Simulation summary

cadmium mercury sulfide CdHgS2 (P4/mmm, no. 123), on the lattice of MgHgS2 | GGA-PBE | lowest ω_opt(Γ) (< 0 if imaginary) 50.52 cm-1
Sr-Cd compound Sr3Cd (Fm-3m, no. 225) | GGA-PBE | lowest ω_opt(Γ) (< 0 if imaginary) 28.88 cm-1
ZB gallium arsenide, -1.5% biaxial strain in the (001) plane | Tersoff (force field) | lowest ω_opt(Γ) (< 0 if imaginary) 355.8 cm-1
Cr-Fe-Zn-Tl compound CrFeZnTl (P4mm, no. 99) | SevenNet-0 (machine-learned potential) (remark: not the ground state) | lowest ω_opt(Γ) (< 0 if imaginary) 66.70 cm-1